DFT results

| formula | system | theory | remark | result |
|---|---|---|---|---|
| Ru(0001), with a full layer of H in fcc hollows | C atom (bonded to 2 H, O and C; one of 3 alike) of intact adsorbed (3-aminopropyl)triethoxysilane, coverage 0.63 per nm² | r²SCAN ΔSCF on r²SCAN+rVV10 geometries | its lab check passed, but had no case like this; at best metastable, as a reacted form is lower | C 1s core-level binding energy (CLBE, Fermi-level reference, aligned to one measured peak) 286.35 eV |
| (101) surface of α-cristobalite SiO2 with a single-silanol density of 4.9 nm⁻² | C atom (in CHCoO2; bonded to H, 2 O and Co) of the adsorbed product of the step O-Co(C5H5)* + HCOOH → O-Co(O2CH)* + CpH (earlier: CoCp2 binds at O-H and loses Cp as CpH), 0.61 nm⁻² coverage | HSE06 ΔSCF on r²SCAN+rVV10 geometries | its lab check passed, but had no case like this; the product may have lower forms; less sure, as electrons probably drifted into a level that the hole pulls down | C 1s binding energy (referenced to the vacuum level of the adsorbate-free surface, calibrated to one measured line) 294.90 eV |
| amorphous HfO2 with 6.7 F per nm² | C atom (bonded to 3 H and C; one of 2 alike) of intact adsorbed acetylacetone (enol), coverage 0.84 per nm² | HSE06 ΔSCF on r²SCAN+rVV10 geometries | its lab check passed, but had no case like this; one small patch, and a learned potential made the glass; the surface is metastable, as it has a lower form | C 1s binding energy (referenced to the vacuum level of the adsorbate-free surface, calibrated to one measured line) 291.56 eV |
| hydroxyl-covered monoclinic ZrO2(-111) with a bridging OH density of 4.5 × 10¹⁴ cm⁻² | C atom (bonded to 3 H and Al; C-Al 1.99 Å) of intact adsorbed AlMe2Cl, 0.75 nm⁻² coverage | PBEsol ΔSCF on r²SCAN+rVV10 geometries | its lab check passed, but had no case like this; partly dissociated, with a bond stretched by over 18%; a bond of the surface opens | C 1s binding energy (referenced to the vacuum level of the adsorbate-free surface, calibrated to one measured line) 288.10 eV |
| fluorine-passivated Si(100)-2×1 surface with a single F on every dimer atom | C atom (bonded to 3 H and N; C-N 1.45 Å; one of 3 alike) of intact adsorbed HfCp(NMe2)3, 0.85 nm⁻² coverage | PBEsol ΔSCF on r²SCAN+rVV10 geometries | its lab check passed, but had no case like this; partly dissociated, with a bond stretched by over 18%; at best metastable, as a reacted form is lower | C 1s binding energy (referenced to the vacuum level of the adsorbate-free surface, calibrated to one measured line) 291.50 eV |
| α-Al2O3 (0001) (hydroxylated, bridging OH: 15.3 nm⁻²) | C atom (in a molecule with no bond to the surface; bonded to 3 C and Pt) of intact adsorbed Pt(MeCp)Me3, 0.73 nm⁻² coverage | r²SCAN ΔSCF on r²SCAN+rVV10 geometries | its lab check passed, but had no case like this | C 1s binding energy (referenced to the vacuum level of the adsorbate-free surface, calibrated to one measured line) 289.70 eV |
| bare β-Si3N4 (0001) surface | C atom (in C6H18N3Ti; bonded to 3 H and N; one of 6 alike) of reacted Ti(NMe2)4 (split into C6H18N3Ti (on N and Si) and C2H6N (on Si)), 0.67 nm⁻² coverage | r²SCAN ΔSCF on r²SCAN+rVV10 geometries | its lab check passed, but had no case like this; the surface is metastable, as it has a lower form; other products may be lower | C 1s binding energy (referenced to the vacuum level of the adsorbate-free surface, calibrated to one measured line) 291.10 eV |
| clean TiN(100) | C atom (in C3H8N; bonded to 3 H and C) of the adsorbed product of the step Zr(NEtMe)4 → Zr(NEtMe)3* + NEtMe*, 0.86 nm⁻² coverage | RPBE ΔSCF on r²SCAN+rVV10 geometries | its lab check passed, but had no case like this; the product may have lower forms; the hole is probably overscreened in this small cell | C 1s core-level binding energy (CLBE, Fermi-level reference, aligned to one measured peak) 285.80 eV |
| bare β-Ga2O3 (010) surface | C atom (in C2H5; bonded to 2 H and C, and to Ga of the surface) of reacted GaEt3 (split into C4H10Ga (on O) and C2H5 (on Ga)), 0.73 nm⁻² coverage | HSE06 ΔSCF on r²SCAN+rVV10 geometries | its lab check passed, but had no case like this; the surface is metastable, as it has a lower form; other products may be lower | C 1s binding energy (referenced to the vacuum level of the adsorbate-free surface, calibrated to one measured line) 289.39 eV |
| hydroxylated wz-ZnO(0001) (5.6 μ-OH nm⁻²) | C atom (in C2H5; bonded to 2 H and C, and to Zn of the surface) of reacted AlEt3 (split into C4H10Al (on O) and C2H5 (on Zn)), 0.92 nm⁻² coverage | PBEsol ΔSCF on r²SCAN+rVV10 geometries | its lab check passed, but had no case like this; the slab has an unscreened polarization field; the slab's own field lowers the top's lines by roughly 0.2 eV against the substrate's; other products may be lower | C 1s binding energy (referenced to the vacuum level of the adsorbate-free surface, calibrated to one measured line) 286.70 eV |